Simulation summary

Compound & Space group & Method & Formation energy from the elements [eV/atom] \\
\hline
CsCdP (cesium cadmium phosphide) & Cmce & r2SCAN+rVV10 & -0.44 \\